First-principles data

[HSE06 ΔSCF on r2SCAN geometries] InGaZnO₄ in the amorphous phase, Ga atom (neighbours O at 1.88, 1.92, 2.00 and 2.14 Å; H at 1.60 Å; nearest metal Ga at 3.06 Å; 1.6 Å from the defect) at interstitial H (charge -1; as H on metal; nearest metals Ga at 1.6 Å, Ga at 2.6 Å, In at 2.7 Å, Zn at 2.9 Å and Ga at 3.0 Å) (remark: not checked against measurements; a learned potential made the glass; usually not the lowest form at this charge; without the cell's charged background, about 0.2 eV higher per unit of positive charge): gallium 2p core-level binding energy minus its mean value in the film without defects = -0.52 eV
[HSE06 ΔSCF on r2SCAN geometries] beta-Ga₂O₃, substitutional sulfur on the oxygen site (S_O), charge 0, on the O site with 3 Ga at 1.84 to 1.94 Å, atom: Ga with 3 O at 1.82 to 1.85 Å and 1 S at 2.18 Å, 2.2 Å from the defect (remark: such values missed their lab check, which had only other elements): Ga 2p binding energy shift with respect to the corresponding site in the pristine bulk = 0.04 eV, Ga 2p binding energy minus its site-averaged value in the defect-free lattice = 0.08 eV
[r2SCAN ΔSCF] a-InGaO (In:Ga = 1:1), Ga atom (neighbours O at 1.84, 1.95, 1.97, 1.98 and 2.02 Å; nearest metal Ga at 2.82 Å; 2.48 Å from the defect) at an O vacancy (charge +2; the missing O was bonded to 1 In and 3 Ga; nearest metals In at 2.0 Å, Ga at 2.3 Å, Ga at 2.5 Å, Ga at 2.6 Å and Ga at 2.9 Å) (remark: not checked against measurements; a learned potential made the glass; without the cell's charged background, about 0.2 eV higher per unit of positive charge): gallium 2p core-level binding energy minus its mean value in the film without defects = 0.49 eV
[HSE06 ΔSCF] Al₂O₃-covered In₀.₅Ga₀.₅As(110), Ga atom (bonded to 1 H at 1.59 Å and 3 As at 2.43 to 2.50 Å; 1.2 Å into the In0.5Ga0.5As from the interface) in a stack (remark: atoms' shifts narrowly missed their lab check; one small model of the interface; the alloy is an ordered stand-in): gallium 2p binding energy minus its average over the interior of the In₀.₅Ga₀.₅As = -0.49 eV
[r2SCAN ΔSCF on HSE06 geometries] Al₂O₃-covered GaN(0001), Ga atom (bonded to 1 H at 1.76 Å and 4 N at 1.99 to 2.03 Å; bonded to the added H; 1.6 Å into the GaN from the interface at the N face (000-1) of GaN) at interstitial H (charge -1; 2.2 Å into the GaN from the interface at the N face (000-1) of GaN) in a stack (remark: atoms' shifts narrowly missed their lab check; one small model of the interface; the glass has partly ordered): Ga 2p core-level shift relative to the same atom in the defect-free structure = -0.77 eV
[HSE06 ΔSCF on r2SCAN geometries] zinc-blende GaAs (F-43m), Si on Ga's site next to a vacancy of As, charge 0, atom: Ga with 3 As at 2.51 to 2.66 Å and 1 Ga at 2.77 Å, 2.0 Å from the defect (remark: such values missed their lab check, which had only other elements; one k-point can split like atoms by about 0.3 eV): binding-energy shift of the Ga 2p photoemission peak from its position in the defect-free material = -0.20 eV
[PBEsol ΔSCF on r2SCAN geometries] α-GaN, vacancy-germanium pair (V_N–Ge_Ga), charge 0, atom: Ga with 3 N at 1.96 to 1.98 Å, 1.8 Å from the defect (remark: such values missed their lab check, which had only other elements): binding-energy shift of the Ga 2p photoemission peak from its position in the defect-free material = -0.15 eV
[HSE06 ΔSCF] amorphous InGa₃Zn₂O₈ capped with amorphous Al₂O₃, Ga atom (bonded to 4 O at 1.86 to 1.93 Å; 2.0 Å from the defect's centre; 0.9 Å into the amorphous Al2O3 from the interface) at an O vacancy with added 2 H (charge +2; 0.9 Å into the amorphous InGa3Zn2O8 from the interface) in a stack (remark: atoms' shifts narrowly missed their lab check; one small model of the interface; includes a wider rearrangement of the stack; includes this model's interface dipole): ΔBE(Ga 2p) vs. the interior mean of defect-free amorphous InGa₃Zn₂O₈ = 0.67 eV
[r2SCAN ΔSCF] amorphous phase of In-Ga-Zn-O with 1:3:6 cation stoichiometry, Ga atom (neighbours O at 1.81, 1.84 and 1.85 Å; H at 1.73 Å; nearest metal Zn at 2.95 Å; 1.73 Å from the defect) at an O vacancy holding two H (charge +2; as one H on metal and a hydroxyl; the missing O was bonded to 1 In, 1 Ga and 2 Zn; nearest metals Ga at 1.9 Å, Zn at 2.0 Å, Zn at 2.2 Å, In at 3.1 Å and Ga at 3.5 Å) (remark: not checked against measurements; a learned potential made the glass; without the cell's charged background, about 0.2 eV higher per unit of positive charge): gallium 2p core-level binding energy minus its mean value in the film without defects = 0.41 eV